## methyl-terminated amorphous SiO2 with residual OH (2.8 Si-CH3 and 1.4 OH per nm²), a model of SiOCH, reaction O-[C3H9Si]* + SiH(NMe2)3 → O-SiH(NMe2)2* + [C3H9Si]NMe2 (SiH(NMe2)3 = tris(dimethylamino)silane) at a full inhibitor layer of (dimethylamino)trimethylsilane (bound by SiMe3(NMe2) + H* → SiC3H9* + C2H7N; 0.7 per nm²), 1.45 nm² cell
r2SCAN+rVV10 results
remark: not checked against measurements; from a constrained structure, not a true saddle; one patch of a glass that a learned potential made; the slab may have a lower form
ETS − E(separated reactants): 1.09 eV
reaction barrier from the adsorbed state: 1.83 eV

## bare amorphous Al2O3 surface, reaction Ru(PhEt)(Et-chd) → Ru(PhEt)* + Et-chd (Ru(PhEt)(Et-chd) = (1-ethyl-1,4-cyclohexadiene)(ethylbenzene)ruthenium), 1.11 nm² cell
optB88-vdW//r2SCAN+rVV10 results
remark: not checked against measurements; one patch of a glass that a learned potential made
energy of the adsorbed products relative to the separated reactants: -1.00 eV
overall energy change of reaction from isolated reactants to isolated products: 0.17 eV
by-product desorption energy: 1.17 eV

## β-Si3N4(0001) with mixed OH/NH termination (6.0 and 6.0 groups per nm², respectively), reaction N-H* + Ru(C6H6)(chd) → N-Ru(chd)(C6H6·H)* (Ru(C6H6)(chd) = (benzene)(1,3-cyclohexadiene)ruthenium), 1.50 nm² cell
HSE06-D3(BJ)//r2SCAN+rVV10 results
remark: r2SCAN+rVV10 missed its lab check on barriers; a lower path may exist; a structure isn't fully relaxed; other bonds change too; the saddle may be that of another motion; the slab has a lower form
reaction barrier from the adsorbed state: 3.12 eV
ETS − E(separated reactants): 2.33 eV

## pristine W(110), reaction [C6H5N]H* + SiH2(NEt2)2 → [C6H5N]SiH2(NEt2)* + HNEt2 (SiH2(NEt2)2 = bis(diethylamino)silane) at a full inhibitor layer of aniline (bound by aniline → C6H6N* + ½ H2; 2.7 per nm²), 1.48 nm² cell
r2SCAN+rVV10 results
remark: not checked against measurements
energy of the adsorbed products relative to the separated reactants: -0.15 eV

## amorphous Ta2O5 with 4.7 OH per nm², carrying the product of O-H* + Ru(acac)2(CO)2 → O-Ru(acac)(CO)2* + Hacac, reaction Ru(acac)(CO)2* + H2 → RuH(CO)2* + Hacac, 1.27 nm² cell
ωB97M-V//r2SCAN+rVV10 results
remark: not checked against measurements; a lower path may exist; one patch of a glass that a learned potential made; the precursor's own reaction is doubtful; the reference surface relaxed to a lower form; the slab has a lower form
reaction barrier from the adsorbed state: 1.68 eV
ETS − E(separated reactants): 1.58 eV

## a-WO3 with 4.1 OH/nm² (W native oxide model), reaction O-H* + MoO2Cl2 → O-MoO2Cl* + HCl at a full inhibitor layer of 3-hexyne (bound by hexyne + H* → C6H11*; 2.7 per nm²), 1.46 nm² cell, gas at 10 Pa
transition-state theory on rev-vdW-DF2//r2SCAN+rVV10 results
remark: not checked against measurements; from a constrained structure, not a true saddle; one patch of a glass that a learned potential made; with estimated vibrations
Arrhenius activation energy Ea with the adsorbed state as initial state, T = 400 °C: 1.64 eV
decadic logarithm of the rate coefficient in s⁻¹ for reaction out of the adsorbed state at 400 °C: -0.5
log10 of the reverse rate constant in s⁻¹ at 400 °C: 8.3
log10 of the reactive sticking probability at 400 °C: -14.7

## (2×2)-O/Ru(0001) with 1/4 ML of O at hcp sites, reaction MoCl5 → MoCl4* + Cl* at a full inhibitor layer of (dimethylamino)trimethylsilane (bound by SiMe3(NMe2) → SiC3H9* + C2H6N*; 1.1 per nm²), less one molecule per cell,, 1.76 nm² cell
r2SCAN+rVV10 results
remark: an unconfirmed saddle; other bonds change too
Mo–Cl distance between the reacting atoms in the transition state: 2.89 Å
Mo–Ru distance between the reacting atoms in the transition state: 2.71 Å
Cl–Ru distance between the reacting atoms in the transition state: 2.47 Å

## Ge(100) (2×1) reconstructed surface with every dimer atom capped by one H, reaction aniline → NHPh* + H* (by N-H scission), 1.28 nm² cell, gas at 10 Pa
transition-state theory on optB88-vdW//r2SCAN+rVV10 results
remark: r2SCAN+rVV10 missed its lab check on sticking probabilities; the product can fall back, so it assumes a further step that takes 1 s
log10 of the site-normalized net reaction rate in s⁻¹ at 150 °C, with competing channels neglected: -12.2
log10 of the site-normalized net reaction rate in s⁻¹ at 250 °C, with competing channels neglected: -12.5
log10 of the site-normalized net reaction rate in s⁻¹ at 350 °C, with competing channels neglected: -12.7
log10 of the site-normalized net reaction rate in s⁻¹ at 450 °C, with competing channels neglected: -12.7

## pristine Pt(111), H2 adsorbed on a full inhibitor layer of trimethoxy(propyl)silane (bound by Si(nPr)(OMe)3 → SiC6H15O3* + ½ H2; 1.8 per nm²), 1.67 nm² cell, gas at 10 Pa
transition-state theory on rev-vdW-DF2//r2SCAN+rVV10 results
remark: r2SCAN+rVV10 missed its lab check on layers' densities and losses
log10 of the equilibrium fractional coverage by the intact molecule at 250 °C, ignoring reactions: -8.6

## Si(100) (2×1) reconstructed surface with every dimer atom capped by one H, reaction Si-H* + MoOCl4 → Si-(MoOCl4·H)*, 1.18 nm² cell, gas at 10 Pa
transition-state theory on optB88-vdW//r2SCAN+rVV10 results
remark: r2SCAN+rVV10 missed its lab check on sticking probabilities; a higher saddle may lie on the way; an electron probably moves on adsorption; the product can fall back, so it assumes a further step that takes 1 s; with estimated vibrations
log10 of the site-normalized net reaction rate in s⁻¹ at 150 °C, with competing channels neglected: -6.3
log10 of the site-normalized net reaction rate in s⁻¹ at 250 °C, with competing channels neglected: -7.5
log10 of the site-normalized net reaction rate in s⁻¹ at 350 °C, with competing channels neglected: -8.3
log10 of the site-normalized net reaction rate in s⁻¹ at 450 °C, with competing channels neglected: -8.8

## bare Cu(111), reaction [C9H16N2]* + Ru(tmm)(CO)3 → [C9H16N2]Ru(tmm)(CO)2* + CO (Ru(tmm)(CO)3 = tricarbonyl(trimethylenemethane)ruthenium) at a full inhibitor layer of 1,3-diisopropylimidazol-2-ylidene (bound by IiPr → IiPr*; 1.3 per nm²), 1.48 nm² cell, gas at 10 Pa
transition-state theory on r2SCAN+rVV10 results
remark: not checked against measurements; from a constrained structure, not a true saddle; with estimated vibrations
log10(A / s⁻¹) for the reaction from the adsorbed state at 250 °C: 12.6
decadic logarithm of the rate coefficient in s⁻¹ for reaction out of the adsorbed state at 250 °C: -24.9

## aminated monoclinic HfO2(001), with 3.8 bridging NH2 and 3.8 bridging OH per nm², reaction MoCl5 → MoCl4* + Cl*, 1.06 nm² cell
rev-vdW-DF2//r2SCAN+rVV10 results
remark: not checked against measurements; the slab has a lower form
energy of the adsorbed products relative to the separated reactants: -1.49 eV